Simulation summary

amorphous oxide with a metal composition of In:Ga:Zn = 3:1:2, 13 O atoms (those within 4 Å of the defect) at an O vacancy holding one H (charge +1; as H on metal; the missing O was bonded to 3 In and 1 Ga; nearest metals In at 2.0 Å, In at 2.2 Å, In at 2.3 Å, Ga at 2.8 Å and Zn at 3.2 Å); r2SCAN meta-GGA (remark: not checked against measurements; a learned potential made the glass; without the cell's charged background, about 0.2 eV higher per unit of positive charge); mean initial-state O 1s binding-energy shift (relative to the same atoms without the defect): 0.07 eV
InGaZnO4 in the amorphous state, 10 non-hydroxyl O atoms (those within 4 Å of the defect) at interstitial H (charge +1; as a hydroxyl; nearest metals Zn at 2.4 Å, Ga at 2.5 Å, In at 2.8 Å, In at 2.9 Å and Zn at 2.9 Å); r2SCAN meta-GGA (remark: not checked against measurements; a learned potential made the glass; includes a lasting rearrangement of the glass; without the cell's charged background, about 0.2 eV higher per unit of positive charge); mean initial-state O 1s binding-energy shift (relative to the same atoms without the defect): 0.08 eV
amorphous In-Ga-Zn oxide (In:Ga:Zn = 2:1:3), 11 O atoms (those within 4 Å of the defect) at an O vacancy holding one H (charge -1; as H on metal; the missing O was bonded to 2 In and 1 Zn; nearest metals Zn at 1.8 Å, In at 2.1 Å, In at 2.3 Å, In at 3.3 Å and In at 3.4 Å); r2SCAN meta-GGA (remark: not checked against measurements; a learned potential made the glass; metals trap two of the electrons, and in HSE06 such forms are almost never as stable as charge +1; includes a lasting rearrangement of the glass; without the cell's charged background, about 0.2 eV higher per unit of positive charge); mean initial-state O 1s binding-energy shift (relative to the same atoms without the defect): 0.11 eV
amorphous In-Ga-Zn oxide (In:Ga:Zn = 2:1:1), 10 non-hydroxyl O atoms (those within 4 Å of the defect) at interstitial H (charge -1; as a hydroxyl; nearest metals Ga at 2.4 Å, In at 2.7 Å, In at 2.7 Å, In at 2.8 Å and In at 2.8 Å); r2SCAN meta-GGA (remark: not checked against measurements; a learned potential made the glass; metals trap two of the electrons, and in HSE06 such forms are almost never as stable as charge +1; without the cell's charged background, about 0.2 eV higher per unit of positive charge); mean initial-state O 1s binding-energy shift (relative to the same atoms without the defect): -0.26 eV
amorphous GaZnO_x (Ga/Zn = 5/1), 14 O atoms (those within 4 Å of the defect) at an O vacancy holding one H (charge -1; as H on metal; the missing O was bonded to 3 Ga; nearest metals Ga at 1.5 Å, Ga at 1.7 Å, Ga at 1.9 Å, Ga at 3.3 Å and Ga at 3.5 Å); r2SCAN meta-GGA (remark: not checked against measurements; a learned potential made the glass; metals trap two of the electrons, and in HSE06 such forms are almost never as stable as charge +1; without the cell's charged background, about 0.2 eV higher per unit of positive charge); mean initial-state O 1s binding-energy shift (relative to the same atoms without the defect): -0.21 eV
amorphous In-Ga oxide (In:Ga = 3:1), 14 O atoms (those within 4 Å of the defect) at an O vacancy holding two H (charge 0; as two H on metals; the missing O was bonded to 1 In and 2 Ga; nearest metals Ga at 1.9 Å, Ga at 2.0 Å, In at 2.3 Å, In at 3.2 Å and Ga at 3.2 Å); r2SCAN meta-GGA (remark: not checked against measurements; a learned potential made the glass); mean initial-state O 1s binding-energy shift (relative to the same atoms without the defect): 0.03 eV
amorphous In-Ga-Zn oxide (In:Ga:Zn = 1:1:2), 9 non-hydroxyl O atoms (those within 4 Å of the defect) at interstitial H (charge -1; as a hydroxyl; nearest metals Zn at 2.5 Å, Zn at 2.6 Å, Ga at 2.9 Å, In at 3.4 Å and Ga at 3.5 Å); r2SCAN meta-GGA (remark: not checked against measurements; a learned potential made the glass; metals trap two of the electrons, and in HSE06 such forms are almost never as stable as charge +1; without the cell's charged background, about 0.2 eV higher per unit of positive charge); mean initial-state O 1s binding-energy shift (relative to the same atoms without the defect): 0.01 eV
amorphous oxide with a metal composition of In:Ga:Zn = 1:2:1, 13 non-hydroxyl O atoms (those within 4 Å of the defect) at interstitial H (charge +1; as a hydroxyl; nearest metals In at 2.7 Å, Ga at 2.9 Å, In at 2.9 Å, Ga at 3.2 Å and Ga at 3.3 Å); r2SCAN meta-GGA (remark: not checked against measurements; a learned potential made the glass; includes a lasting rearrangement of the glass; without the cell's charged background, about 0.2 eV higher per unit of positive charge); mean initial-state O 1s binding-energy shift (relative to the same atoms without the defect): -0.02 eV
bilayer of a-HfO2 on top of a-InGaZnO4, model's 9 O atoms bonded to two In and one Ga in the amorphous InGaZnO4 in a stack; PBEsol on HSE06 geometries (remark: atoms' shifts narrowly missed their lab check; one small model of the interface); mean initial-state O 1s binding-energy shift (relative to the mean line inside the amorphous InGaZnO4): -0.07 eV; lowest initial-state O 1s binding-energy shift (relative to the mean line inside the amorphous InGaZnO4): -0.39 eV; highest initial-state O 1s binding-energy shift (relative to the mean line inside the amorphous InGaZnO4): 0.14 eV
amorphous oxide with a metal composition of In:Ga:Zn = 1:3:2, 13 O atoms (those within 4 Å of the defect) at an O vacancy (charge +2; the missing O was bonded to 2 In, 1 Ga and 1 Zn; nearest metals In at 2.1 Å, Ga at 2.2 Å, Zn at 2.5 Å, Zn at 3.6 Å and In at 3.6 Å); r2SCAN meta-GGA (remark: not checked against measurements; a learned potential made the glass; without the cell's charged background, about 0.2 eV higher per unit of positive charge); mean initial-state O 1s binding-energy shift (relative to the same atoms without the defect): 0.23 eV
amorphous oxide with a metal composition of In:Ga:Zn = 4:1:1, 12 O atoms (those within 4 Å of the defect) at an O vacancy (charge 0; the missing O was bonded to 2 In and 2 Ga; nearest metals Ga at 1.5 Å, Ga at 1.7 Å, In at 2.3 Å, In at 2.4 Å and Ga at 3.4 Å); r2SCAN meta-GGA (remark: not checked against measurements; a learned potential made the glass; the structure isn't a minimum in HSE06); mean initial-state O 1s binding-energy shift (relative to the same atoms without the defect): 0.06 eV
amorphous In-Ga-Zn oxide (In:Ga:Zn = 1:3:6), 10 O atoms (those within 4 Å of the defect) at an O vacancy (charge +2; the missing O was bonded to 2 Ga and 1 Zn; nearest metals Ga at 1.8 Å, Zn at 2.0 Å, Ga at 2.7 Å, Zn at 3.0 Å and Zn at 3.5 Å); r2SCAN meta-GGA (remark: not checked against measurements; a learned potential made the glass; includes a lasting rearrangement of the glass; without the cell's charged background, about 0.2 eV higher per unit of positive charge); mean initial-state O 1s binding-energy shift (relative to the same atoms without the defect): 0.03 eV